With r2SCAN, we obtain for Ir2ZrMg2 [#65] a λ_dip (reflectance) of 430 nm and a dip reflectance of 44 %.
With r2SCAN+rVV10, we obtain for TaAcS4 [#141] an electron band mass of 0.71 mₑ.
Calculations on Fe2V3 [#123] with r2SCAN yield a PDOS(EF) of vanadium 3d orbitals per eV per atom of V of 0.87 and a PDOS(EF) of iron 3d orbitals per eV per atom of Fe of 0.40.
With r2SCAN, we obtain for Ga2Ir2CoCrTi2 [#115] a Co–Ga nearest-neighbor distance of 2.59 angstrom, an Ir–Ga nearest-neighbor distance of 2.59 angstrom, a Ti–Co nearest-neighbor distance of 2.59 angstrom, a Ti–Ir nearest-neighbor distance of 2.59 angstrom and a Ti–Cr nearest-neighbor distance of 2.65 angstrom.